Simulation summary

| crystal | space group | system | theory | remark | result |
|---|---|---|---|---|---|
| α-Al2O3 | R-3c, rhombohedral | Zn_Al–V_Al pair, charge -2, spin 1, about C1 symmetry, nucleus: Zn with 6 O at 1.93 to 2.20 Å, part of the defect, 3.75 Å from the atom with the most spin | HSE06 | - | eQV_zz/h (⁶⁷Zn) 16.7 MHz; η 0.11; Voronoi spin population of the atom 0.021 electrons; Ns↑ − Ns↓ in the atom's PAW sphere -0.006 electrons; p contribution to the site's PAW-sphere spin magnetisation -0.005 electrons; Nd↑ − Nd↓ in the atom's PAW sphere 0.031 electrons |
| InGaZnO4 | P2/m, monoclinic | N_i, Ga and Zn ordered in rows, charge 0, spin 1/2, about Cs symmetry, nucleus: Zn with 4 O at 1.96 to 1.99 Å, 3.22 Å from the atom with the most spin, mean of 2 alike | r²SCAN on HSE06 geometries | - | eQV_zz/h (⁶⁷Zn) 9.73 MHz; Voronoi spin population of the atom 0.001 electrons |
| zincite (ZnO) | - | Cu_Zn–S_O pair, charge +1, spin 1, about Cs symmetry, nucleus: Zn with 3 O at 1.94 to 1.95 Å and 1 S at 2.29 Å, 3.72 Å from the atom with the most spin, mean of 2 alike | DD-PBE0 on HSE06 geometries | - | eQV_zz/h (⁶⁷Zn) 18.1 MHz; Voronoi spin population of the atom 0.011 electrons |
| w-AlN | - | Ca_Al–Zn_Al pair, charge 0, spin 1, about C1 symmetry, nucleus: Zn with 4 N at 1.98 to 2.04 Å, part of the defect, 3.96 Å from the atom with the most spin | PBEsol on HSE06 geometries | - | eQV_zz/h (⁶⁷Zn) 21.2 MHz; Voronoi spin population of the atom 0.055 electrons |
| rutile SnO2 | P42/mnm | Zn on Sn's site next to Zn on Sn's site, charge -3, spin 1/2, about Cs symmetry, nucleus: Zn with 6 O at 2.01 to 2.15 Å, part of the defect, 2.15 Å from the atom with the most spin | DD-PBE0 on HSE06 geometries | - | eQV_zz/h (⁶⁷Zn) 8.81 MHz; Voronoi spin population of the atom -0.002 electrons |
| diamond cubic Si | - | Bi_Si–Zn_Si pair, charge 0, spin 1/2, about Cs symmetry, nucleus: Zn with 3 Si at 2.33 to 2.44 Å and 1 Bi at 2.66 Å, part of the defect, 2.44 Å from the atom with the most spin | HSE06 | probably depends on the cell's size | eQV_zz/h (⁶⁷Zn) -36.9 MHz; η 0.55; Voronoi spin population of the atom 0.115 electrons; Ns↑ − Ns↓ in the atom's PAW sphere -0.003 electrons; p contribution to the site's PAW-sphere spin magnetisation 0.059 electrons; Nd↑ − Nd↓ in the atom's PAW sphere 0.007 electrons |